Simulation summary

FePtPdNi in Pmmm, #47 was studied in EAM (force field), where its bulk modulus equals 194 GPa. Co2ReGa in Fm-3m, #225 was studied in PBEsol, where its bulk modulus equals 242 GPa. Within SevenNet-l3i5 (machine-learned potential), tantalum arsenide (TaAs) in P6_3/mmc, #194 is found to have a bulk modulus of 173 GPa. Within PET-OMat-S (machine-learned potential), ScGaAl4N6 in Cm is found to have a bulk modulus of 177 GPa. Within PBE, NiAu7 in Fm-3m, #225 is found to have a bulk modulus of 145 GPa. Al4TeSe2S in P3m1, #156 was studied in PET-MAD-S 1.6+D3(BJ) (machine-learned potential), where its bulk modulus equals 27 GPa. Within MACE-MPA-0 (machine-learned potential), GaPt7 in Fm-3m, #225 is found to have a bulk modulus of 237 GPa. bismuth oxyselenide (Bi2O2Se) in I4/mmm, #139 was studied in PET-OMAD-S (machine-learned potential), where its bulk modulus equals 84 GPa. Within PET-OMat-S+D3(BJ) (machine-learned potential), arsenic pentafluoride (AsF5) in I4/m, #87 is found to have a bulk modulus of 19 GPa. ScTi3N4 in Pm-3m was studied in PBE, where its bulk modulus equals 255 GPa. Within PBE, fct CoPt is found to have a bulk modulus of 219 GPa. rock-salt lead(II) telluride was studied in PET-MAD-S 1.6 (machine-learned potential), where its bulk modulus equals 39 GPa. When it is measured, the bulk modulus is 39.76 GPa (NaCl-type, 298 K, adiabatic). Within PBEsol, Lu4Sb3P in Pm-3m is found to have a bulk modulus of 74 GPa. Y3Ag2HgMg3 in Amm2 was studied in PET-OMAD-S (machine-learned potential), where its bulk modulus equals 54 GPa. Within PET-OMat-S (machine-learned potential), Mn3Co2RuGe6 in Cmmm, #65 is found to have a bulk modulus of 144 GPa. SnPd3 in Pm-3m, #221 (keeping the CoPd3 lattice) was studied in MACE-MPA-0 (machine-learned potential), where its bulk modulus equals 274 GPa.